At the r²SCAN level, NaSc(CO₃)₂ (R-3, No. 148) (spin-paired calculation) shows a cell volume per atom of 11.0 Å³/atom.

According to r²SCAN, LiCuFeF$_{6}$ (Pc) (remark: the magnetic order is undecided) has a maximum magnetic moment on an individual atom of 3.96 μ_B, a saturation magnetisation μ_0M_s of 0.47 T and an energetic preference for ferromagnetism over the lowest-lying alternative ordering of 1 meV per magnetic atom.

According to r2SCAN+rVV10, CdSc$_{2}$Se$_{4}$ (P$\bar{3}$m1) (spin-restricted) has a calculated direct gap E$_{g}$^dir of 1.36 eV.

At the r2SCAN+rVV10 level, AgCuBr$_{2}$ (P4/nmm) shows a net magnetization of 0.00 μB per atom.

At the r2SCAN fit to orders, Monte Carlo level, Gd$_{2}$LuAlS$_{6}$ (P2$_{1}$/c) (transition: Néel) shows a Néel temperature T$_{N}$ from a fit to the energies of magnetic orderings of 2 K.

According to r2SCAN+rVV10, harmonic, B1 thallous chloride has a min ω$_{opt}$(Γ) (r2SCAN, < 0 if imaginary) of 85 cm⁻¹, a r2SCAN frequency of the highest-lying Γ phonon before the LO-TO correction of 85 cm⁻¹, a r2SCAN minimum phonon frequency ω$_{min}$ over cell-doubling modes (< 0 if imaginary) of -29 cm⁻¹, a softest unstable phonon frequency calculated with the r2SCAN functional (negative, or 0 if there is none) of -29 cm⁻¹ and a r²SCAN maximum phonon frequency ω$_{max}$ of 167 cm⁻¹. In experiments on TlCl (Pm-3m), the zone-centre TO phonon is 63 cm⁻¹ (infrared reflectivity oscillator fit).

According to r2SCAN+U, Ca$_{2}$FeO$_{3}$ (P$\bar{3}$m1) has a formation energy of -2.65 eV atom⁻¹.

At the r²SCAN level, LiNi$_{2}$F$_{6}$ (P4$_{2}$/mnm) shows a maximum magnetic moment on an individual atom of 1.35 μ_B, a saturation magnetisation μ_0M_s of 0.00 T, an absolute DOS spin polarization at E$_{F}$ of 0.0 % and an energetic preference for ferromagnetism over the lowest-lying alternative ordering of -4 meV per magnetic atom.

At the r²SCAN level, Ra2AcBiO6 (P21) shows a cell volume per atom of 18.6 Å³/atom.

At the HSE06+D3 level, LaHBr$_{2}$ (P6$_{3}$/mmc) shows a calculated direct gap E$_{g}$^dir of 4.85 eV, a ρ$_{calc}$ of 5.16 g/cm3 and a decomposition energy ΔE$_{d}$ (compound minus competing phases) of -42 meV per atom.

At the r²SCAN level, RbLiFe$_{2}$O$_{4}$ (Pma2) shows a net magnetization of 0.00 μB per atom.

At the r²SCAN level, KCuMnS$_{2}$ (I$\bar{4}$m2) shows a ρ$_{calc}$ of 3.61 g/cm3 and a cohesive energy (E$_{coh}$) of 3.81 eV atom⁻¹.